DFT results

Crystal, Space group, Case, Theory, Remark, Result
β-Si3N4(0001) with 6.0 NH2 and 6.0 NH per nm², -, "etch step (*N)2(*NH)SiF + HF(g) → (*N)2SiF2···*NH2 (HF adding across the Si-N back bond (to *NH); biaxially strained by -4%), 1.38 nm² cell", transition-state theory on rev-vdW-DF2//r2SCAN+rVV10, r2SCAN+rVV10 missed its lab check on barriers; a lower path may exist, base-10 logarithm of the first-order rate constant in s⁻¹ for reaction of the adsorbed reactant at 25 °C -16.6; base-10 logarithm of the first-order rate constant in s⁻¹ for reaction of the adsorbed reactant at 250 °C -4.1; base-10 logarithm of the first-order rate constant in s⁻¹ for reaction of the adsorbed reactant at 600 °C 2.5
clean GaAs(001)(2×4)-β2, -, "reaction Si2H6(g) → SiH3* + SiH3* (dissociative adsorption) at the two atoms of one dimer (bare As and bare As), the dimer is a top one, 2.55 nm² cell", rev-vdW-DF2//r2SCAN+rVV10, r2SCAN+rVV10 missed its lab check on barriers, "forward reaction barrier from the adsorbed state 1.91 eV; relative energy of the transition state (zero = separated reactants) 1.46 eV; reverse reaction barrier 0.68 eV; maximum uphill energy along the reaction pathway, from any state to any later one 1.91 eV"
"near-interfacial V_O defect with one S atom added, a-SiO₂ on a-InGaZnO₄", -, 0.3 Å into the amorphous SiO2 from interface 1, HISS, one site in one model; a metastable level in HSE06; the same calculation in HSE06 missed its lab check, "E(+1/0) − E_V, with E_V of amorphous InGaZnO₄ 1.28 eV"
wurtzite zinc oxide, "P6₃mc, #186", "Li–Li complex (Li_Zn–Li_Zn), charge -1, spin 1/2, about C1 symmetry, nucleus: Li with 4 O at 1.92 to 2.04 Å, part of the defect, 2.04 Å from the atom with the most spin", PBEsol on HSE06 geometries, -, isotropic hyperfine constant a(⁷Li) -1.89 MHz; anisotropic ⁷Li hyperfine constant b (A∥ = a + 2b) 1.32 MHz; C_Q(⁷Li) -0.09 MHz; spin-up minus spin-down electron count in the atom's Voronoi cell -0.001 electrons
YAl₃N₄, "Cm, #8", "Pt substitutional on Al (Pt_Al), an ordered alloy, on the 2a site with 4 N neighbours at a mean 1.95 Å", DFT (r2SCAN), the spin is unsure, unpaired electron count at charge +3 0.0; unpaired electron count at charge +2 1; unpaired electron count at charge 0 1; unpaired electron count at charge -1 0.0; unpaired electron count at charge -2 1; unpaired electron count at charge -3 0.0
wurtzite GaN, P63mc, "B on Ga's site next to Mn on Ga's site, charge -1, spin 5/2, about C1 symmetry, nucleus: B with 4 N at 1.58 to 1.70 Å, part of the defect, 3.13 Å from the atom with the most spin", r2SCAN on HSE06 geometries, in a test radical the isotropic part was over 25% off the all-electron value, a_iso(¹¹B) 2.36 MHz; ¹¹B anisotropic hyperfine constant b (A∥ = a + 2b) 0.80 MHz
amorphous InGaZnO4 of low density (5.24 g/cm³), -, "O atom (neighbours Zn at 1.89 Å (which has 4 O), Zn at 1.99 Å (4 O), In at 2.08 Å (5 O)), defect-free, quenched sample 6, 1 eV broadening, energy scale calibrated to ZnO's measured peak", LAK with a full core hole on r2SCAN geometries, such values missed their lab check; a learned potential made the glass, O K-edge absorption onset at a cross section of 0.25 Mb 531.07 eV; intensity-weighted mean energy of the O K-edge absorption (528–548 eV) 538.42 eV; 1st peak energy in O K-XANES (of 2 peaks) 533.6 eV; energy position of oxygen K-edge XANES peak 2 of 2 541.1 eV
tetragonal (P42/nmc) Hf0.25Zr0.75O2 with Si on 3.12% of the cation sites, -, "stress-free, one quasi-random Zr24Hf7SiO64 cell", DFT (LDA), not checked against measurements, mean high-frequency relative permittivity 5.46